Calculations on Ag3Zn12Ga (#123) with r2SCAN yield a permittivity at 633 nm (ε1) of -33 and a permittivity at 633 nm (ε2) of 12.
Calculations on Hf3Ru2 (#123) with r2SCAN yield an electrons per atom (filled shells, Hf 5d) of 2.9, a band centre from the Fermi level (filled shells, Hf 5d) of -2.41 eV, an electrons per atom (filled shells, Ru 4d) of 7.4 and a band centre from the Fermi level (filled shells, Ru 4d) of -2.78 eV.
With r2SCAN+rVV10, we obtain for La4IrS3 (#139) (remark: metallic, and in good metals electrons carry most of the heat) a bulk over shear modulus of 2.15, a longitudinal sound speed of 4.14 km/s, a transverse sound speed of 2.22 km/s, a mean sound speed of 2.48 km/s, a Debye temperature of 249 K and a minimum lattice thermal conductivity of 0.54 W/(m K).
Calculations on LiRaPo2 (#129) with r2SCAN+rVV10 yield a mean Bader charge (Li) of 0.87 e, a mean Bader charge (Ra) of 1.37 e and a mean Bader charge (Po) of -1.12 e.
Calculations on La4PtZn3 (#123) with r2SCAN yield an electrons per atom (filled shells, Zn 3d) of 9.9 and a band centre from the Fermi level (filled shells, Zn 3d) of -7.16 eV.
With r2SCAN, we obtain for Ca3Y3Pt4 (Amm2) a width of hyperbolic range of 0.00 eV and a mean interband ε2 from 800 to 2500 nm of 38.
With r2SCAN+U, we obtain for Ag2CuCoO4 (#10) an electrons per atom (filled shells, Ag 4d) of 9.7, a band centre from the valence band top (filled shells, Ag 4d) of -3.77 eV, an electrons per atom (filled shells, Cu 3d) of 9.0, a band centre from the valence band top (filled shells, Cu 3d) of -5.08 eV, an electrons per atom (filled shells, Co 3d) of 7.1 and a band centre from the valence band top (filled shells, Co 3d) of -2.52 eV.
With HSE06, we obtain for Sr3Mn2VO9 (#13) a computed least direct gap of 1.30 eV.
With r2SCAN, we obtain for TiNb (P21/m) a states at the Fermi level of 1.19 per eV per atom.
With r2SCAN, we obtain for Y2CuSb (#38) a plasma frequency of 2.32 eV, a rms Fermi velocity of 3.31 ×10⁵ m/s, a resistivity times mean free path of 32.7 ×10⁻¹⁶ Ω m², a lowest plasma frequency of 1.22 eV, a highest plasma frequency of 2.76 eV and a resistivity times mean free path along best axis of 22.7 ×10⁻¹⁶ Ω m².
With r2SCAN, we obtain for MgHf5Ir6 (Immm) an interband ε2 (3 eV) of 16 and an interband ε2 (5 eV) of 13.
With r2SCAN, we obtain for rhombohedral Ca3SiO5 (#160) an electron mass (in the ab plane) of 0.50 m_e and an electron mass (along c) of 0.50 m_e.
With r2SCAN, we obtain for LaMoN3 (C2/c) a gap slope with pressure of -7.1 meV/GPa, a computed gap slope with log volume of 0.60 eV, a computed least direct gap slope with log volume of 0.48 eV and a hydrostatic bulk modulus of 83.6 GPa.
Calculations on Cu2(SeH)Se (#12) with r2SCAN+rVV10 yield a unscreened plasma energy of free electrons of 2.44 eV, a least unscreened plasma energy over polarisations of 2.05 eV, a lowest plasmon of 1.77 eV, a width of clear window above plasmon of 0.00 eV, a sunlight absorbed by an opaque piece of 65 % and a daylight through a 10 nm film of 80 %.
Calculations on C11H15N3O2 (#15) with r2SCAN+rVV10 yield an electron density of states mass of 8.2 m_e, an effective density of conduction states at 300 K of 5.9e+20 per cm³, a distance to the next conduction band of 0.33 eV, a hole mass of 2.6 m_e, a hole density of states mass of 2.4 m_e and an effective density of valence states at 300 K of 9.6e+19 per cm³.
With r2SCAN+rVV10, we obtain for C28H32CdO9 (C2) a mean Bader charge (Cd) of 1.38 e, a mean Bader charge (H) of 0.16 e, a mean Bader charge (C) of 0.17 e and a mean Bader charge (O) of -1.24 e.